Calculated properties

compound & case & theory & remark & relative enthalpy ΔH at 298 K (isolated reactants taken as zero) [kJ mol⁻¹] \\
\hline
reactant complex of the gas-phase abstraction WH2Cp2 + CF3 → WHCp2 + CHF3 & 2S+1 = 2 & PBE0-D3(BJ)//ωB97X-D3(BJ) & not checked against measurements; strong spin-orbit coupling is left out & -26.4 \\
reactant-side complex (gas-phase ligand exchange, ScBr3 + SiCl4 → ScBr2Cl + SiBrCl3) & total electron spin 0 & ωB97M-V//ωB97X-D3(BJ) & not checked against measurements & -52.5 \\
product complex of the gas-phase protolysis Nb((CH3)3CN)(N(CH3)2)3 + HI → Nb((CH3)3CN)(N(CH3)2)2I + HN(CH3)2 & total electron spin 0 & r²SCAN-D4//ωB97X-D3(BJ) & not checked against measurements & -152.1 \\
reactant-side complex (gas-phase ligand exchange, TaH3Br2 + AlH3 → TaH4Br + AlH2Br) & total electron spin 0 & PW6B95-D3(BJ)//ωB97X-D3(BJ) & not checked against measurements & -166.0 \\